First-principles data

[DFT (r2SCAN)] ZrRhIrGa (I-4m2): Zr-site V_zz = -1.07 ×10²¹ V/m², EFG asymmetry parameter η at the Zr site = 0.00, size of the Zr NMR quadrupolar coupling C_Q = 4.56 MHz, frequency of the uppermost Zr NQR line = 1.37 MHz, Rh-site V_zz = 2.87 ×10²¹ V/m², EFG asymmetry parameter η at the Rh site = 0.00
[r²SCAN+rVV10] Rb₆HCl₂F₃ (C2/m): H-site V_zz = 0.023 ×10²¹ V/m², EFG asymmetry parameter η at the H site = 0.76, size of the H NMR quadrupolar coupling C_Q = 0.0016 MHz, frequency of the uppermost H NQR line = 0.0015 MHz, Cl-site V_zz = 1.07 ×10²¹ V/m², EFG asymmetry parameter η at the Cl site = 0.22
[DFT (r2SCAN)] Co₄SnSe₈ (F-43m): Co-site V_zz = -1.02 ×10²¹ V/m², EFG asymmetry parameter η at the Co site = 0.00, size of the Co NMR quadrupolar coupling C_Q = 10.4 MHz, frequency of the uppermost Co NQR line = 2.23 MHz, Sn-site V_zz = 0.00 ×10²¹ V/m²
[DFT (r2SCAN)] Mg₂HfZr₃N₆ (C2/m): Mg-site V_zz = 0.06 ×10²¹ V/m², EFG asymmetry parameter η at the Mg site = 1, size of the Mg NMR quadrupolar coupling C_Q = 0.305 MHz, frequency of the uppermost Mg NQR line = 0.081 MHz, Hf-site V_zz = 2.02 ×10²¹ V/m², EFG asymmetry parameter η at the Hf site = 0.49
[DFT (r2SCAN)] Cs3IO5 (Cmcm): I-site V_zz = -4.51 ×10²¹ V/m², EFG asymmetry parameter η at the I site = 0.50, size of the I NMR quadrupolar coupling C_Q = 75.0 MHz, frequency of the uppermost I NQR line = 21.5 MHz
[DFT (r2SCAN)] CaYCuSeS₂ (Cmcm): Ca-site V_zz = -1.60 ×10²¹ V/m², EFG asymmetry parameter η at the Ca site = 0.57, size of the Ca NMR quadrupolar coupling C_Q = 1.58 MHz, frequency of the uppermost Ca NQR line = 0.327 MHz, Y-site V_zz = 3.63 ×10²¹ V/m², EFG asymmetry parameter η at the Y site = 0.30
[r²SCAN+rVV10] NaAgCaBr₄ (Imma): Ca-site V_zz = -1.00 ×10²¹ V/m², EFG asymmetry parameter η at the Ca site = 0.70, size of the Ca NMR quadrupolar coupling C_Q = 0.983 MHz, frequency of the uppermost Ca NQR line = 0.200 MHz
[r²SCAN+U+rVV10] MgMnCl₆ (C2): Mg-site V_zz = 0.31 ×10²¹ V/m², EFG asymmetry parameter η at the Mg site = 0.41, size of the Mg NMR quadrupolar coupling C_Q = 1.51 MHz, frequency of the uppermost Mg NQR line = 0.439 MHz, Mn-site V_zz = -0.47 ×10²¹ V/m², EFG asymmetry parameter η at the Mn site = 0.24
[DFT (r2SCAN)] SrCu₂GaSi (Imm2): Sr-site V_zz = 2.97 ×10²¹ V/m², EFG asymmetry parameter η at the Sr site = 0.95, size of the Sr NMR quadrupolar coupling C_Q = 21.9 MHz, frequency of the uppermost Sr NQR line = 3.37 MHz, Ga-site V_zz = -3.15 ×10²¹ V/m², EFG asymmetry parameter η at the Ga site = 0.00
[DFT (r2SCAN)] TiCrGe (P-62m): Ti-site V_zz = -1.95 ×10²¹ V/m², EFG asymmetry parameter η at the Ti site = 0.75, size of the Ti NMR quadrupolar coupling C_Q = 11.6 MHz, frequency of the uppermost Ti NQR line = 2.35 MHz, Cr-site V_zz = 1.11 ×10²¹ V/m², EFG asymmetry parameter η at the Cr site = 0.49
[DFT (r2SCAN)] Ba₂SbO₅ (Pnma): Sb-site V_zz = -12.8 ×10²¹ V/m², EFG asymmetry parameter η at the Sb site = 0.22, size of the Sb NMR quadrupolar coupling C_Q = 168 MHz, frequency of the uppermost Sb NQR line = 49.9 MHz
[DFT (r2SCAN)] Ni₁₅GaAl₄ (P4/mmm): Ga-site V_zz = 0.28 ×10²¹ V/m², EFG asymmetry parameter η at the Ga site = 0.00, size of the Ga NMR quadrupolar coupling C_Q = 1.17 MHz, frequency of the uppermost Ga NQR line = 0.585 MHz